Computed values

formation of 2 O* from surface-bound O2 on the (111) facet of Rh with CO already adsorbed at an areal density of 9.9 nm⁻², supercell area of 1.01 nm² / harmonic transition-state theory on RPBE//rev-vdW-DF2 (remark: the reactant is unbound in this method, so this means little) / log10(k_1/s⁻¹), forward step, T = 200 °C: 10.8 / log10(k_1/s⁻¹), forward step, T = 300 °C: 11.2 / log10(k_1/s⁻¹), forward step, T = 400 °C: 11.4
reaction Si2Cl6* → 2 SiCl3* on Si-terminated CoSi2(111) precovered with 2.7 Me-amd per nm², 1.49 nm² cell, Me-amd: N,N'-dimethylacetamidinate / RPBE//rev-vdW-DF2 (remark: the layer has a lower arrangement that the search missed; the barrier may be too low, as DFT didn't follow the whole path) / E_TS relative to the gas-phase reactant: 1.69 eV
clean Co(0001) surface, C atom (bonded to 3 H and C) of intact adsorbed Pt(MeCp)Me3, 1.19 nm⁻² coverage / PBEsol ΔSCF on r²SCAN+rVV10 geometries (remark: its lab check passed, but had no case like this; at best metastable, as a reacted form is lower) / C 1s binding energy (referenced to the Fermi level, calibrated to one measured line): 285.04 eV
a-GaZnO (Ga:Zn = 1:1), O atom (bonded to 3 Ga; 2.84 Å from the defect) at an O vacancy holding one H (charge -1; as H on metal; the missing O was bonded to 1 Ga and 3 Zn; nearest metals Ga at 1.8 Å, Zn at 2.6 Å, Zn at 2.6 Å, Zn at 2.7 Å and Ga at 2.8 Å) / r2SCAN (remark: such values missed their lab check; a learned potential made the glass; metals trap two of the electrons; includes a lasting rearrangement of the glass) / electric quadrupole coupling constant C_Q of the O-17 nucleus: 6.00 MHz / asymmetry parameter η of the electric field gradient tensor: 0.27
GaN(10-10), with one NH2 on each top Ga and one H on each top N, reaction N-GaMe2* + NH2 → N-GaMe(NH2)* + Me (ligand's substitution by a radical; following N-H* + GaMe3 → N-GaMe2* + CH4; the grafted Ga is bonded to one N and one NH2 of the surface), 0.99 nm² cell / r²SCAN+rVV10 / d_Ga-N (new bond, final state): 1.91 Å
ordered Mg0.125Zn0.875Se (space group F-43m), tungsten-on-zinc substitution, chemically ordered alloy, 4b site, 4 Se neighbors, mean bond length 2.47 Å / HSE06 / max. stable charge state q: 2 e / lowest thermodynamically stable charge state: 0.00 e
HfZrO4 (space group Pc), C on O's site next to interstitial H, on the O site with 2 Hf + 2 Zr neighbours at a mean 2.19 Å, net spin 1 μB at charge 0 and 0 μB at charge -1, in a metastable form at charge 0 / r2SCAN (remark: one charge is never the lowest (negative U); this method missed its lab check) / charge-state transition level (0/-1) referenced to the VBM: 1.79 eV / charge-state transition level (0/-1) under the CBM: 2.68 eV
wurtzite aluminum nitride, defect pair of an oxygen-on-nitrogen substitution and a germanium-on-aluminum substitution, q = -2 / r2SCAN / average partial charge from Bader analysis of 2 nitrogen atoms 3.9 Å away from the defect center: -2.41 e / average partial charge from Bader analysis of 2 aluminum atoms 3.9 Å away from the defect center: 2.41 e / QTAIM charge of a single N atom 4.9 Å away from the defect centre: -2.41 e / average partial charge from Bader analysis of 2 nitrogen atoms 5.5 Å away from the defect center: -2.41 e
polar orthorhombic (Pca21) HfO2 with Sc on 12.5% of the cation sites and Mo on 6.25% of the cation sites, stress-free, one quasi-random Hf26Sc4Mo2O64 cell / r²SCAN+rVV10 / cell volume divided by the number of cation sites: 33.00 Å^3 / d_polar, anion average, referenced to fluorite sites: 0.268 Å
amorphous phase of In-Ga-Zn-O with 2:1:2 cation stoichiometry, O atom (bonded to 1 In, 1 Ga and 1 Zn; 2.79 Å from the defect) at an O vacancy (charge +2; the missing O was bonded to 2 In and 1 Ga; nearest metals Ga at 2.0 Å, In at 2.4 Å, In at 2.4 Å, Zn at 3.1 Å and Ga at 3.3 Å) / HSE06 on r²SCAN geometries (remark: such values missed their lab check; a learned potential made the glass) / electric quadrupole coupling constant C_Q of the O-17 nucleus: 5.76 MHz
Si2H6* + I* → SiH3SiH2* + HI* on Mo/Si-terminated tetragonal MoSi2(110) / r²SCAN+rVV10//rev-vdW-DF2 (remark: the same calculation in rev-vdW-DF2 missed its lab check; an adsorbate has partly split) / activation energy E_a (reference: reactants adsorbed separately): 1.22 eV
cubic Y2O3 (space group Ia-3), Cu on Y's site, charge +2, spin 1, on the Y site with 6 O at a mean 2.28 Å, about C1 symmetry, nucleus: O with 4 Y at 2.24 to 2.33 Å, 2.8 Å from the atom with the most spin / HSE06 (remark: a lower, rearranged state exists) / integrated p spin density inside the atomic PAW sphere: 0.033 electrons
niobium disilicide (space group P6_222), dissolved Li, rich limits from the elemental reference phases or the onset of spontaneous vacancy formation, neglecting secondary compound phases / PBEsol on r²SCAN geometries (remark: not checked against measurements) / equilibrium E_a for interstitial diffusion from the ground-state site, Nb-rich: 3.17 eV / equilibrium E_a for interstitial diffusion from the ground-state site, Si-rich: 3.07 eV
amorphous phase of In-Ga-Zn-O with 5:1:6 cation stoichiometry, Zn atom (bonded to 4 O; 3.05 Å from the defect) at an O vacancy holding one H (charge +1; as H on metal; the missing O was bonded to 2 In and 2 Zn; nearest metals Zn at 1.7 Å, In at 2.0 Å, In at 2.6 Å, Zn at 2.8 Å and Zn at 3.0 Å) / r2SCAN (remark: not checked against measurements; a learned potential made the glass; without the cell's charged background, about 0.2 eV higher per unit of positive charge; with the core hole its sign may differ) / initial-state Zn 1s core-level shift (CLS) from the mean Zn binding energy in the defect-free film: 0.14 eV / initial-state Zn 1s core-level binding energy shift relative to the same atom in the defect-free structure: 0.15 eV
gas-phase protolysis Pt(CH3)3Cp + CH3CH2OH → Pt(CH3CH2O)(CH3)2Cp + CH4 / transition-state theory with Eckart tunneling on ωB97M-V//ωB97X-D3(BJ) (remark: this method missed its lab check on rates) / log10 of the fraction of collisions leading to reaction at 100 °C (high-pressure limit): -30.9 / log10 of the fraction of collisions leading to reaction at 200 °C (high-pressure limit): -25.8 / log10 of the fraction of collisions leading to reaction at 300 °C (high-pressure limit): -22.4 / log10 of the fraction of collisions leading to reaction at 400 °C (high-pressure limit): -19.9
product complex (PC) for the ligand exchange MoOCl3(g) + Al(C2H5)3(g) → MoO(C2H5)Cl2(g) + Al(C2H5)2Cl(g), doublet spin state / ωB97X-D3(BJ) / ΔS(298 K, 1 bar) relative to separated reactants: -213.9 J/(mol K) / d(O–Al) of the additional bond between the reactants: 1.89 Å / Mayer bond order of the additional O–Al bond between the two reactants: 0.58 / Hirshfeld fragment charge (first reactant): -0.07 e / net spin population on the first reactant fragment: 0.97
Zr2Al2O7 (amorphous), reaction Al-O + H2 → Al-H + H-O of one molecule with one Al-O bond, at a representative 2.08 Å Al–O bond, attacked Al coordinated by 5 O, leaving O by 2 Al and 2 Zr at 91°, 94° and 109° to the bond / PBE0-D3(BJ) on r²SCAN+rVV10 geometries (remark: not checked against measurements; a learned potential made the glass; the search is unsure in glasses with a metal) / pre-reactive complex energy relative to the separated reactants (free molecule and empty glass): 0.78 eV
TaC (space group Fm-3m), free-standing 0.89 nm thick (100) film, 4 atomic layers, 300 K, current along [011] / PBEsol on rescaled r²SCAN geometries (remark: not checked against measurements) / width-normalised ballistic conductance for a chemical potential shift of -0.2 eV: 11.1 G₀/nm / width-normalised ballistic conductance for a chemical potential shift of -0.1 eV: 11.4 G₀/nm / width-normalised ballistic conductance for a chemical potential shift of +0.1 eV: 11.9 G₀/nm / width-normalised ballistic conductance for a chemical potential shift of +0.2 eV: 12.2 G₀/nm
Zn on Hf's site near the interface of amorphous HfO2 on amorphous InGa3Zn2O8, 2.5 Å into the amorphous HfO2 from interface 2, at a site bonded to 6 O / TASK (remark: one site in one model; a metastable level in HSE06; includes a wider rearrangement of the stack; involves a charge at which the stack's own anions bond to each other; not converged with the cell's size; the same calculation in HSE06 missed its lab check) / (0/-1) charge transition level above the VBM of amorphous InGa3Zn2O8: 1.16 eV
4H-silicon carbide, defect pair of a magnesium-on-silicon substitution and a magnesium-on-silicon substitution, h and k Si sites, moment 2 μB for q = 0 and 3 μB for q = -1, metastable structure for q = -1 / DD-r²SCAN (remark: the spin is unsure; may be a broken-symmetry spin state) / mass-weighted displacement ΔQ between charge states 0 and -1: 0.74 amu^½ Å / maximum ionic displacement between the 0 and -1 charge states: 0.07 Å
N2H4* → NH2NH* + H* on Ru(0001) with 2.0 trimethylenemethane units per nm² preadsorbed, 1.02 nm² cell, tmm: trimethylenemethane / harmonic transition-state theory on optB88-vdW//rev-vdW-DF2 (remark: the same calculation in rev-vdW-DF2 missed its lab check on clean surfaces' barriers; any barrier to entering the layer is left out) / log10 of the reactive sticking coefficient at 300 °C, neglecting site blocking by the layer: 0.0
amorphous phase of In-Ga-Zn-O with 1:3:6 cation stoichiometry, O atom (bonded to 2 Ga and 1 Zn; 3.56 Å from the defect) at an O vacancy (charge 0; the missing O was bonded to 1 In, 1 Ga and 2 Zn; nearest metals In at 1.6 Å, Ga at 1.9 Å, Zn at 2.1 Å, Zn at 2.1 Å and Zn at 3.5 Å) / LAK on r²SCAN geometries (remark: such values missed their lab check; a learned potential made the glass) / electric quadrupole coupling constant C_Q of the O-17 nucleus: 3.88 MHz
(100)-oriented Si0.5Ge0.5 in the 2×1 dimer reconstruction with one chemisorbed Cl at every dimer atom, surface Cl atom (bonded to Al of the adsorbate; 2.4 Å above the adsorbate-free surface's top heavy atom) beside reacted AlMe2(OiPr) (split into C4H10AlClO (with Cl from the slab, with no bond to the surface) and CH3 (on Ge)), 0.82 nm⁻² coverage / r²SCAN on r²SCAN+rVV10 geometries (remark: one random arrangement of the alloy; other products may be lower) / initial-state Bader charge of Cl (no core hole): -0.82 e / atoms-in-molecules (AIM) charge on Cl with the core vacancy present and its charge counted: 0.01 e
reaction Ir(hfac)(CO)2(g) + 1/2 SiH(CH3)3(g) → Ir(s) + 1/2 Si(CH3)3(OC(CF3)(CHC(CF3)(O)))(g) + 1/2 Hhfac(g) + 2 CO(g), Hhfac: hexafluoroacetylacetone (enol), hfac: hexafluoroacetylacetonate / optB88-vdW//rev-vdW-DF2 (remark: this method missed its lab check, putting depositions too far uphill) / ΔE_rxn (electronic): 0.87 eV / thermodynamic driving force as ΔG of reaction at 200 °C, each gas at 1 bar: -0.32 eV / thermodynamic driving force as ΔG of reaction at 300 °C, each gas at 1 bar: -0.55 eV / thermodynamic driving force as ΔG of reaction at 400 °C, each gas at 1 bar: -0.78 eV
(001)-oriented monoclinic HfO2 on amorphous SiO2, Hf atom (bonded to 6 O at 1.95 to 2.33 Å; 2.2 Å from the defect's centre; 1.1 Å into the monoclinic HfO2 from the interface) at an O vacancy (charge +1; spin moment 1 μB; 0.8 Å into the monoclinic HfO2 from the interface) in a stack / HSE06 (remark: one small model of the interface) / IAO partial charge on Hf in the ground state: 1.44 e
cubic boron arsenide, defect pair of a beryllium-on-boron substitution and antisite arsenic on the boron sublattice, most stable geometry for each charge state / r2SCAN (remark: not checked against measurements) / minimum principal component of the elastic dipole tensor, charge state -1, Fermi level at the valence band maximum (positive for expansion): 15.5 eV / median eigenvalue of P_ij for q = -1 and E_F = E_v (positive = lattice expansion): 22.8 eV / P_max(q = -1, E_F = E_VBM), largest eigenvalue of the elastic dipole tensor (positive = expansion): 23.0 eV
CHC(CH)O adsorbed on RuAl(110) exposing both Al and Ru atoms / r²SCAN+rVV10//rev-vdW-DF2 (remark: the same calculation in rev-vdW-DF2 missed its lab check; the slab's lower magnetic state isn't used) / E_form (ref. CH4(g), H2O(g), H2(g)): 3.91 eV
[NiI(H2O)5]⁺ + I⁻ ⇌ [NiI2(H2O)4] + H2O in water / ωB97M-V/SMD//B3LYP-D4 with no outer waters (remark: this method missed its lab check; the method's mean absolute error on like measurements is 9.3 log units) / binding constant expressed as log10 K at 25 °C: 1.3 / standard-state reaction Gibbs free energy (25 °C): -7.3 kJ mol⁻¹
interstitially incorporated Co in amorphous Hf2Si2O5N2, q = +1, E_F = E_g/2 above the VBM, average of the lowest-energy sites of all cells / PBEsol on r²SCAN geometries (remark: not checked against measurements; a learned potential made the glass) / dissolution energy relative to bulk Co: 2.14 eV / E_sol vs. isolated Co atom: -3.68 eV
reaction 1/2 [Cu(iPr-amd)]2(g) + 1/2 Al(C2H5)3(g) → Cu(s) + 1/2 Al(iPr-amd)(C2H5)2(g) + 1/2 HiPr-amd(g) + 1/2 C2H4(g), HiPr-amd: N,N'-diisopropylacetamidine, iPr-amd: N,N'-diisopropylacetamidinate / ωB97M-V with measured sublimation enthalpies (remark: this method missed its lab check) / ΔH_r at 298 K: -0.97 eV
amorphous In-Ga-Zn oxide (In:Ga:Zn = 1:1:2), In atom (bonded to 5 O and 1 H; to 5 O without the defect; 2.18 Å from the defect) at interstitial H (charge -1; as H on metal; nearest metals Ga at 1.7 Å, Zn at 2.2 Å, In at 2.2 Å, Zn at 2.8 Å and In at 3.1 Å) / HSE06 on r²SCAN geometries (remark: such values missed their lab check, which had only other elements; a learned potential made the glass; usually not the lowest form at this charge) / indium-115 quadrupolar coupling C_Q: -187 MHz
the transition state of the gas-phase protolysis SnCl4 + (CH3)2NNH2 → Sn(CH3N(CH3)NH)Cl3 + HCl, singlet path / ωB97X-D3(BJ) / imag. freq. (abs. value): 498 cm^-1 / Hirshfeld fragment charge (first reactant): -0.17 e